| Compound | Symmetry | Functional | Remark | Result |
|---|---|---|---|---|
| Ag2RbPSe4 | I-42m, #121 | HSE06 hybrid DFT | - | calculated lowest direct bandgap 1.76 eV; calculated E_g^SOC 1.29 eV |
| CsKFeCl4 | P21 | r2SCAN+U+rVV10 | - | calculated lowest direct bandgap 2.93 eV |
| K2SnSi6O15 | P-1 | HSE06 hybrid DFT | - | calculated lowest direct bandgap 6.62 eV; calculated E_g^SOC 6.31 eV; calculated direct band gap with SOC 6.62 eV |
| C21H14ClNO | P-1, #2 | HSE06 hybrid DFT | - | calculated lowest direct bandgap 3.44 eV; calculated E_g^SOC 3.44 eV |
| TbKRb2F6 | P21/c, #14 | HSE06 hybrid DFT | 4f levels left out | calculated lowest direct bandgap 8.64 eV |
| NiCdLi2F6 | R3, #146 | HSE06 hybrid DFT | - | calculated lowest direct bandgap 5.64 eV |
| MoCu2RbBr8 | P-1, #2 | HSE06 hybrid DFT | - | calculated lowest direct bandgap 1.33 eV |
| Sn3Li4O8 | R-3m, #166 | r2SCAN meta-GGA | - | calculated lowest direct bandgap 3.38 eV; calculated E_g^SOC 3.38 eV |
| CaTa2O11P2 | C2/c, #15 | HSE06 hybrid DFT | - | calculated lowest direct bandgap 5.04 eV; calculated E_g^SOC 4.96 eV; calculated direct band gap with SOC 4.96 eV |
| ZnRuN5H13O2Cl4 | Cmc21, #36 | HSE06 hybrid DFT | - | calculated lowest direct bandgap 4.36 eV; calculated E_g^SOC 4.33 eV |
| Y3LiSi2O8F2 | C2/c, #15 | HSE06 hybrid DFT | - | calculated lowest direct bandgap 7.28 eV; calculated E_g^SOC 7.15 eV |
| Rb2Cr2US6 | C2/m | HSE06 hybrid DFT | - | calculated lowest direct bandgap 1.89 eV |